Within r²SCAN with spin–orbit coupling, C$_{9}$H$_{11}$BrN$_{2}$O$_{3}$ [P$\bar{1}$] is found to have a r2SCAN gap with the coupling of 3.47 eV. Within r²SCAN+rVV10, AgMgI$_{3}$ [P$\bar{3}$1m] is found to have a nearest neighbours (Ag–I) of 2.74 Å and a nearest neighbours (Mg–I) of 2.93 Å.